tetragonal P42/nmc HfO2 (clamped to the polar phase's (101) plane at 0% biaxial strain, in its own lowest orientation) was studied in r²SCAN (remark: the same calculation in r2SCAN+rVV10 missed its lab check), where its energy relative to the polar Pca21 film equals 84.2 meV per formula unit.